Simulation summary

crystal	symmetry	system	method	E_vac − E_VBM [eV]	experiment
ordered Sc0.5Al0.5N	No. 166	(11-20) facet, 7.6 Å thin film	DFT-PBEsol	3.72	-
stishovite (SiO2)	-	(110) facet, 8.9 Å thin film	DFT-PBEsol	7.75	SiO2 (amorphous): ionisation energy 9.4 eV
Cd2ZnSeTe2	No. 156	(11-20) facet, 8.8 Å thin film	HSE06@PBE	5.83	-
ordered Hf0.5Ti0.5O2	No. 113	(100) facet, 4.7 Å thin film	DFT-PBE	7.90	-
AlN	-	(10-10) facet, 10.8 Å thin film	PBE0@PBE	6.94	AlN (P63mc): ionisation energy 9.5 eV (air-exposed epitaxial film, unchanged after sputter and anneal, synchrotron ARUPS)
MgSn2O5	No. 63	(001) facet, 5.1 Å thin film	DFT-PBEsol	5.92	-
LaCl3	-	(0001)-cut slab, t ≈ 9 Å, outermost Cl atoms replaced with I	rev-vdW-DF2	6.17	-
LiAgTe	No. 216	(110) facet, 9.2 Å thin film	DFT-PBE	4.32	-
Al3PAs2	No. 156	(11-20) facet, 9.9 Å thin film	PBE+D3	5.43	-
ordered Ge0.5Si0.5O2	No. 113	(100) facet, 6.5 Å thin film	DFT-PBE	8.45	-
BiInI2Br4	No. 1	freestanding sheet, 1L	PBE0@PBE	7.76	-
polar orthorhombic HfO2	No. 29	(010) facet, 5.0 Å thin film	DFT (LDA)	7.62	-